Simulation summary

formula & space group & theory & result \\
\hline
Ba1 Cr2 O8 Sr1 & R-3, No. 148 & DFT-r2SCAN & Sr quadrupolar coupling magnitude 1.44 MHz; highest nuclear quadrupole resonance frequency of strontium 0.241 MHz; electric field gradient (EFG) Vzz at chromium nuclei 1.22 ×10²¹ V/m²; asymmetry parameter of the electric field gradient at Cr 0.00; Cr quadrupolar coupling magnitude 4.42 MHz; highest nuclear quadrupole resonance frequency of chromium 2.21 MHz \\
Mn9 Nb2 Zr1 & R-3m, No. 166 & DFT-r2SCAN & Nb quadrupolar coupling magnitude 16.1 MHz; highest nuclear quadrupole resonance frequency of niobium 2.65 MHz \\
Au4 Ga1 La1 & Cmcm, No. 63 & DFT-r2SCAN & Ga quadrupolar coupling magnitude 14.5 MHz; highest nuclear quadrupole resonance frequency of gallium 7.50 MHz \\
In4 Mg1 Pd1 & Cmcm, No. 63 & DFT-r2SCAN & Pd quadrupolar coupling magnitude 26.1 MHz; highest nuclear quadrupole resonance frequency of palladium 7.53 MHz \\
H9 Sr1 Tc1 & P6₃/mmc, No. 194 & DFT-r2SCAN & Tc quadrupolar coupling magnitude 6.33 MHz; highest nuclear quadrupole resonance frequency of technetium 1.06 MHz \\
Cr3 Mn1 Zr2 & C2/m, No. 12 & DFT-r2SCAN & Mn quadrupolar coupling magnitude 23.7 MHz; highest nuclear quadrupole resonance frequency of manganese 6.71 MHz \\
Cl6 Ga1 Li1 Np1 & P4₂nm, No. 102 & r2SCAN+U & Ga quadrupolar coupling magnitude 1.61 MHz; highest nuclear quadrupole resonance frequency of gallium 0.817 MHz \\
C₁₁H₉F₃RuS & P-1, No. 2 & r2SCAN+rVV10 & S quadrupolar coupling magnitude 48.4 MHz; highest nuclear quadrupole resonance frequency of sulfur 25.8 MHz \\
F7 Rb1 V1 Zr1 & Cmcm, No. 63 & r2SCAN+U & Zr quadrupolar coupling magnitude 18.4 MHz; highest nuclear quadrupole resonance frequency of zirconium 5.10 MHz; electric field gradient (EFG) Vzz at vanadium nuclei 2.41 ×10²¹ V/m²; asymmetry parameter of the electric field gradient at V 0.83; V quadrupolar coupling magnitude 3.03 MHz; highest nuclear quadrupole resonance frequency of vanadium 0.600 MHz \\
Mn1 Pd1 Sc2 & P4/mmm, No. 123 & DFT-r2SCAN & Mn quadrupolar coupling magnitude 19.1 MHz; highest nuclear quadrupole resonance frequency of manganese 5.73 MHz; electric field gradient (EFG) Vzz at palladium nuclei -6.66 ×10²¹ V/m²; asymmetry parameter of the electric field gradient at Pd 0.00; Pd quadrupolar coupling magnitude 106 MHz; highest nuclear quadrupole resonance frequency of palladium 31.9 MHz \\
Hf1 In1 Pt4 Zn2 & P4/mmm, No. 123 & DFT-r2SCAN & In quadrupolar coupling magnitude 57.2 MHz; highest nuclear quadrupole resonance frequency of indium 9.53 MHz \\
Mo3 Ta2 V2 & C2/m, No. 12 & DFT-r2SCAN & V quadrupolar coupling magnitude 0.417 MHz; highest nuclear quadrupole resonance frequency of vanadium 0.087 MHz \\